Simulation summary

crystal, case, theory, remark, result
amorphous TiSi2O6 network, "one CO molecule, at one cell's bottleneck, in a ring of 3 Ti, 4 Si and 7 O atoms, centred 1.93 Å from the nearest atom of the undisturbed glass, closest contact C to O 2.40 Å", transition-state theory on r²SCAN+rVV10, not checked against measurements; a learned potential made the glass; uncertain by an order of magnitude or more; a real film may be far more permeable, common logarithm of that cell's permeation coefficient in mol/(m s Pa) for a dilute gas at 25 °C -28.8; common logarithm of that cell's permeation coefficient in mol/(m s Pa) for a dilute gas at 200 °C -23.8; common logarithm of that cell's permeation coefficient in mol/(m s Pa) for a dilute gas at 400 °C -21.2; common logarithm of that cell's permeation coefficient in mol/(m s Pa) for a dilute gas at 900 °C -18.4
amorphous GeSe network, one He atom, transition-state theory on r²SCAN on r²SCAN+rVV10 geometries, not checked against measurements; a learned potential made the glass; uncertain by an order of magnitude or more; a real film may be far more permeable, "dilute-gas permeability at 25 °C (log10 of the value in mol/(m s Pa), median of 5 cells) -25.4; dilute-gas permeability at 200 °C (log10 of the value in mol/(m s Pa), median of 5 cells) -20.9; dilute-gas permeability at 400 °C (log10 of the value in mol/(m s Pa), median of 5 cells) -18.7"
organosilicate glass (SiCOH) with 25% of the bridging O atoms replaced by CH2 (Si32C16O48H32 supercell), "one HF molecule, at one cell's bottleneck, in a ring of 11 Si, 5 C and 6 O atoms, centred 1.52 Å from the nearest atom of the undisturbed glass, closest contact F to H 2.17 Å", transition-state theory on r²SCAN+rVV10, not checked against measurements; the glass is a bond-switching model; uncertain by an order of magnitude or more; a real film may be far more permeable, common logarithm of that cell's permeation coefficient in mol/(m s Pa) for a dilute gas at 200 °C -12.4; common logarithm of that cell's permeation coefficient in mol/(m s Pa) for a dilute gas at 400 °C -12.6